Simulation summary

Q: What does DFT (r2SCAN) give for boron-doped wurtzite AlN (4.17% of cation sites) ((0001) film, biaxial strain ε = -1%, one Al<sub>46</sub>B<sub>2</sub>N<sub>48</sub> quasirandom cell, no domain walls) (remark: not checked against measurements)?
A: The stress-form piezoelectric constant (e33) is 1.23 C/m2, the stress-form piezoelectric constant (e31) is -0.61 C/m2, the stress-form piezoelectric constant (e15) is -0.33 C/m2 and the e31,f is -0.93 C/m2.